## Sn2SiGe (Imm2)
GGA-PBE results
compression modulus: 48 GPa

## Ti3WCu4 intermetallic (I4mm)
PET-MAD-S 1.6 (machine-learned potential) results
compression modulus: 151 GPa

## scandium indium oxide ScInO3 (R-3)
SevenNet-l3i5 (machine-learned potential) results
compression modulus: 160 GPa

## tantalum vanadium nitride TaVN2 (Imm2)
SevenNet-l3i5 (machine-learned potential) results
compression modulus: 266 GPa